## Al5HfMn2 (I4/mmm)
SevenNet-0 (machine-learned potential) results
Debye temperature derived from elastic moduli: 345.9 K

## Bi2KO6Sc (R3)
r²SCAN results
Debye temperature derived from elastic moduli: 350.8 K

## ScSeF (P63mc)
PBEsol results
Debye temperature derived from elastic moduli: 369.0 K

## Bi2CaMgRb2 (P-4m2)
optB88-vdW results
Debye temperature derived from elastic moduli: 151.7 K

## AgAlBa2 (R3m)
r²SCAN results
Debye temperature derived from elastic moduli: 111.5 K

## Ba2Pt6Si (C2/m)
PBEsol results
Debye temperature derived from elastic moduli: 222.6 K

## AgCoSn2 (P-3m1)
vdW-DF results
Debye temperature derived from elastic moduli: 212.8 K

## CaCu2In (R-3m)
PBEsol results
Debye temperature derived from elastic moduli: 262.9 K

## ZnSc2O (R-3m)
HSE06 results
Debye temperature derived from elastic moduli: 520.1 K

## CuGa2V (P4/mmm)
PBEsol results
Debye temperature derived from elastic moduli: 446.8 K

## B3Ga4P7 (Imm2)
PET-MAD-S 1.6 (machine-learned potential) results
Debye temperature derived from elastic moduli: 592.6 K

## ordered BaRu2As1.5P0.5 (Amm2)
PBEsol results
Debye temperature derived from elastic moduli: 303.6 K